Computed values

P63/mmc PdTe(10-10) on I4/mmm BaO2(110) / r²SCAN+rVV10 (remark: this method failed a lab check: work of separation) / ideal work of separation 0.446 J/m2